Calculations on the reaction Ru(tmm)(CO)3 → Ru(tmm)(CO)2* + CO (Ru(tmm)(CO)3 = tricarbonyl(trimethylenemethane)ruthenium) at a full inhibitor layer of aniline (bound by aniline + OH* → C6H6N* + H2O; 4.2 per nm²), less one molecule per cell, on amorphous HfO2 with 6.7 OH/nm² (lateral cell area: 1.19 nm²) with r2SCAN+rVV10 (remark: not checked against measurements; one patch of a glass that a learned potential made) yield a reaction energy (from the separated reactants to the separated products) of 1.61 eV.

With r2SCAN+rVV10, we obtain for the band of the O-H stretch of weakly hydrogen-bonded OH bonded to Si (2 modes per cell) at the reacting site before the step O-H* + SiPh(OMe)3 → O-SiPh(OMe)2* + MeOH on hydroxylated α-cristobalite SiO2(101) (single silanols, 4.9 OH/nm²) (lateral cell size 1.6 nm²) a mean length of the stretching bonds of 0.968 Å, a Cartesian force constant between the bond's two atoms (along the bond) of 47.1 eV/Å² and a hydrogen-bond length from H to O of 2.30 Å.

With ωB97M-V//ωB97X-D3(BJ), we obtain for the gas-phase dissociative electron attachment e⁻ + Ir(MeCp)2 → Ir(MeCp)⁻ + MeCp (remark: not checked against measurements) a thermochemical threshold energy at 0 K of 3.57 eV.

With r²SCAN, we obtain for a Zn atom (bonded to 4 O at 1.93 to 2.06 Å) in amorphous In-Ga-Zn-O (In:Ga:Zn = 1:1:2) (pristine, quenched model 5) (remark: such values missed their lab check; a learned potential made the glass) a quadrupole coupling C_Q of ⁶⁷Zn of 16.8 MHz and a field-gradient asymmetry η of 0.43.

With rev-vdW-DF2, we obtain for substitutional Br at a top-layer Al site of the Al-terminated RuAl(100) surface (remark: this method missed its lab check on pure metals; metastable, as the impurity lies over 1 eV lower away from the site) a substitution energy (Br taken from gaseous HBr minus ½ H2, Al returned to solid Al) of 1.76 eV and a segregation energy (from the like site 5.8 Å deep, negative if this site is favored) of -2.56 eV.

Calculations on bulk ZnO (P63mc) in which niobium occupies 2.78% of the zinc positions (impurity density 1.2×10²¹ cm⁻³) (periodic array of neutral dopants, at the undoped r2SCAN lattice, site symmetry m) with r²SCAN (remark: not checked against measurements; another form is close in energy, and other methods may prefer it) yield a mean nearest-neighbor distance of Nb of 2.026 Å, a shortest nearest-neighbor distance of Nb of 1.992 Å, a longest nearest-neighbor distance of Nb of 2.108 Å, a displacement of Nb from the lattice site of 0.29 Å, a magnetic moment per dopant of 1.74 μB and a mean nearest-neighbor distance of the replaced atom in the undoped host of 1.973 Å.

With r2SCAN+rVV10, we obtain for La on the Hf sublattice paired with a missing O atom at the 180° ferroelectric domain wall on (100) in polar orthorhombic (Pca2₁) HfO2 (for a complex in the +1 charge state at (0.5, 0, 0.5) and (0.25, -0.25, 0.25) of the nonpolar parent cell, one per 51 Å² of wall, 3-fold oxygen site, tetragonal distortion unreversed, polar layers in registry) (remark: the defect changes its form as the wall passes) a shortest bond of La (at its best place at the wall) of 2.20 Å, a Bader charge of La (at its best place at the wall) of 2.13 e, a shortest bond of La (in its preferred domain) of 2.27 Å and a Bader charge of La (in its preferred domain) of 2.11 e.

With transition-state theory on PBEsol with r2SCAN+rVV10's prefactor, we obtain for a single Ir adatom at a B step (with a triangular microfacet) of Cu(111) (remark: the same calculation in r2SCAN+rVV10 missed its lab check on barriers; the adatom is metastable, as it's lower once it enters or rearranges the surface) a rate per path of descending the step by a hop (25 °C) of 2.1e-07 s⁻¹, a rate per path of descending the step by a hop (100 °C) of 0.0014 s⁻¹, a rate per path of descending the step by a hop (250 °C) of 30 s⁻¹ and a rate per path of descending the step by a hop (400 °C) of 7700 s⁻¹.

With PBEsol (partly with r2SCAN force constants) + T-matrix and Boltzmann transport, we obtain for a substitutional F impurity in diamond (C) (net charge +2, 1 unpaired e⁻, 1E20 defects/cc, free-carrier scattering omitted) (remark: the same calculation in r2SCAN missed its lab check on dopants that give free carriers; leaves out scattering by the defect's spin or reorientation; from a small supercell, whose images affect the defect strongly; rough, as a distortion around the defect is nearly unstable; rough, as it relaxed to another structure than r2SCAN's; that move may be an artifact of one k-point) a lattice thermal conductivity at 300 K (with only the defect's mass change) of 1630 W/(m K) and a lattice thermal conductivity at 300 K (with only the defect's force-constant change) of 668 W/(m K).

Calculations on the isolated neutral Sc–Hf diatomic system (lowest-energy spin-unrestricted solution found) with scalar-relativistic r2SCAN yield a net number of unpaired spins (1.3 Å apart) of 3, a net number of unpaired spins (1.4 Å apart) of 3, a net number of unpaired spins (1.5 Å apart) of 1, a net number of unpaired spins (1.6 Å apart) of 1, a net number of unpaired spins (1.8 Å apart) of 1 and a net number of unpaired spins (2 Å apart) of 1.

Calculations on CHCCCHC* → CHCC* + CHC* on the Si-terminated C49-TiSi2(021) surface (a < c < b) with harmonic transition-state theory on rev-vdW-DF2 (remark: this method missed its lab check on barriers) yield a log10 of the backward rate constant in s⁻¹ (300 °C, per site at unit coverages) of 4.9.

Calculations on gaseous VI (name: vanadium monoiodide) with ωB97M-V//ωB97X-D3(BJ) (remark: not checked against measurements; probably a little low, as the bonds to iodine come out too short) yield a vertical electron affinity of 1.19 eV.

With ωB97M-V//ωB97X-D3(BJ), we obtain for the gas-phase ion-pair formation e⁻ + WCl5(C2H4) → WCl5⁻ + C2H4⁺ + e⁻ (remark: not checked against measurements) a thermochemical threshold energy at 0 K of 6.99 eV.

Calculations on cyclo[CH2CH2CH2CHCH](ads) on Ru(10-11) with r2SCAN+rVV10//rev-vdW-DF2 (remark: the same calculation in rev-vdW-DF2 missed its lab check on binding energies) yield a harmonic free energy of adsorption at 10 Pa (200 °C) of -0.80 eV, a harmonic free energy of adsorption at 10 Pa (300 °C) of -0.53 eV and a harmonic free energy of adsorption at 10 Pa (400 °C) of -0.25 eV.

Calculations on an O atom (neighbours In at 2.04 Å (which has 4 O), In at 2.13 Å (5 O), In at 2.16 Å (6 O)) in a-InGaZnO4 (low density, 5.53 g/cc) (pristine, quenched model 7) with r2SCAN ΔSCF (remark: not checked against measurements; a learned potential made the glass) yield a core-level O 1s binding-energy shift (relative to its element's mean in the defect-free film) of -0.32 eV.

With transition-state theory on r2SCAN+rVV10, we obtain for the reaction N-H* + N-Si(SiCl3)Cl2* → (N)2Si(SiCl3)Cl* + HCl (later ligand exchange; following N-H* + Si2Cl6 → N-Si(SiCl3)Cl2* + HCl; the grafted Si is bonded to one NH of the surface; SiCl3 = trichlorosilyl) on β-Si3N4(0001) with 6.0 NH2 and 6.0 NH per nm² (1.50 nm² cell) (remark: this method missed its lab check on barriers; may be largely strain; the products lie above the transition state; the saddle may be that of another motion) a log10 of the rate constant of crossing the barrier in s⁻¹ (100 °C) of -6.7, a log10 of the rate constant of crossing the barrier in s⁻¹ (200 °C) of -2.3, a log10 of the rate constant of crossing the barrier in s⁻¹ (300 °C) of 0.6 and a log10 of the rate constant of crossing the barrier in s⁻¹ (400 °C) of 2.7.

Calculations on the SiHF adsorbate on the Co/Si-terminated CoSi(100) facet with r2SCAN+rVV10//rev-vdW-DF2 (remark: the same calculation in rev-vdW-DF2 missed its lab check; the slab's lower magnetic state isn't used) yield a formation energy (against HF(g), SiH4(g) and H2(g)) of -2.26 eV.

Calculations on the reaction Al(CH3)* → Al* + CH3* on Mo(110) with rev-vdW-DF2 (remark: the saddle is mainly another motion than the bond's breaking) yield a Al-C distance in the transition state (breaking bond) of 2.18 Å, a magnitude of the transition state's imaginary frequency (rigid slab) of 51 cm-1, a net Bader charge on the adsorbate in the transition state of 0.10 e and a zero-point correction to the forward barrier of -0.04 eV.

Calculations on SiI2OCH3 adsorbed on Si-terminated ZrSi2(021) (axes c < a < b) with rev-vdW-DF2 yield a Si-I bond length within the adsorbate of 2.49 Å.

With r2SCAN-D4//ωB97X-D3(BJ), we obtain for the gas-phase reaction Si(CH3)3(NHSi(CH3)3) + cyclo[NHSiH2NHSiH2] → Si(CH3)3(NHSiH2NHSiH2NHSi(CH3)3) (second reactant: a molecular model of a silazane ring of two Si; surface modeled: silicon nitride) (remark: not checked against measurements; a structure keeps a stray imaginary mode) a reaction enthalpy at 298 K of -111.3 kJ/mol.

With PBE0-D3(BJ), we obtain for the gas-phase reaction GaMe2(OSiH3) → GaMe2 + OSiH3 (remark: not checked against measurements) a bond dissociation enthalpy at 298 K of 459.0 kJ/mol and a reaction entropy at 298 K and 1 bar of 157 J/(mol K).

With RPBE//rev-vdW-DF2, we obtain for BHCl* → BH* + Cl* on Ni(111) (remark: the saddle has no imaginary mode on a rigid slab) an activation barrier from the adsorbed reactant of 0.64 eV.

With ωB97M-V//ωB97X-D3(BJ), we obtain for InH2I⁺ → H⁺ + InHI in the gas phase (remark: not checked against measurements) a dissociation energy at 0 K of 7.45 eV.

With r2SCAN ΔSCF on r2SCAN+rVV10 geometries, we obtain for a C atom (in C9H15Pt; bonded to 2 H and C, and to Ir of the surface) of the adsorbed product of the step Pt(MeCp)Me3 → C9H15Pt* + H* (Pt(MeCp)Me3 dissociates at a C-H bond of the ring's methyl) on O-covered Ir(111) (0.25 ML, fcc sites, 2×2) (coverage = 0.98/nm2) (remark: not checked against measurements; the product may have lower forms) a core-level C 1s binding-energy shift (relative to C bonded to 3 H and C in gaseous Pt(MeCp)Me3, after adding the adsorbate-free surface's work function) of -1.56 eV, an initial-state part of the C 1s shift (relative to C bonded to 3 H and C in gaseous Pt(MeCp)Me3, after adding the adsorbate-free surface's work function) of 1.60 eV and a final-state (screening) part of the C 1s shift (relative to C bonded to 3 H and C in gaseous Pt(MeCp)Me3, after adding the adsorbate-free surface's work function) of -3.16 eV.

Calculations on Ga-substituted CaTiO3 perovskite (2 Ga replacing Ti, 1 O vacancy, 8-f.u. cell) (lowest-energy configuration found, zero stress, space group Pm, pseudocubic axes a ≤ b ≤ c, single-domain response at 0 K and constant strain) with LDA (remark: the same calculation in r2SCAN+rVV10 missed its lab check; the cell is polar, so this may be a frozen ferroelectric's response; r2SCAN+rVV10 overestimates undoped CaTiO3's permittivity) yield a permittivity between fields of ±1 MV/cm (along c) of 99.8, a polarization induced by 1 MV/cm (along c) of 8.74 μC/cm² and an energy density stored at 1 MV/cm (along c) of 4.01 J/cm³.

Calculations on the (111) intrinsic stacking fault in a random fcc Cu0.917Ti0.083 alloy (solute atoms not allowed to segregate) with RPBE on r2SCAN geometries (remark: the same calculation in r2SCAN missed its lab check; a lower, probably false magnetic state was set aside) yield a fault energy of 29.9 mJ/m².

Calculations on the reaction Si-N + H2S → Si-SH + H-N of one molecule with one Si-N bond in a-SiCN:H with 39 at.% H (modeled as Si36N22C28H54) (one site chosen for a low TS, d(Si–N) = 1.77 Å, neighbors: 2 N + 2 C (attacked Si), 1 H + 2 Si (leaving N), angles to the bond at N = 116°, 118°) with r2SCAN+rVV10 (remark: the glass is a bond-switching model; the highest of 2 saddles; the attacked bond doesn't fully break; a higher saddle may lie on the way) yield a calculated gap of the cell at Γ (at the transition state) of 3.31 eV.

With PBEsol on r2SCAN+rVV10 geometries, we obtain for an isolated slab with 8 metal-atom layers built from bulk ferroelectric Pca21 ZrO2 in the (011) orientation (P ∥ c, 2 H2O(ads) per face and 1 H⁺ transferred (+ face → − face) per 38 Å² cell) (remark: not checked against measurements; sensitive to the arrangement of H) a vacuum level at the polarization's positive face minus that at its negative face of 1.02 eV.

With LDA, we obtain for planar-constrained hexagonal h-AlN with 33.3% of the cations replaced by Y (zero pressure, one Al32Y16N48 SQS) (remark: not checked against measurements) an energy relative to the wurtzite phase of 168.4 meV per formula unit.

With r2SCAN-D4//ωB97X-D3(BJ), we obtain for the gas-phase dissociative ionization e⁻ + GaMe3(CO) → GaMe2(CO)⁺ + CH3 + 2 e⁻ (remark: not checked against measurements) a thermochemical threshold energy at 0 K of 8.72 eV.

With ωB97M-V with measured sublimation enthalpies and rev-vdW-DF2's formation energy of the solid, we obtain for the reaction Rh(acac)(CO)2(g) + 1/2 [AlCl3]2(g) + 2 H2(g) → RhAl(s) + CH3CCC(CH3)O(g) + 2 CO(g) + 3 HCl(g) + H2O(g) (acac: acetylacetonate) (remark: this method missed its lab check) a reaction enthalpy at 298 K of 3.58 eV.

With ωB97X-D3(BJ), we obtain for gaseous TeBr2 (name: tellurium dibromide) a zero-point energy of 0.040 eV.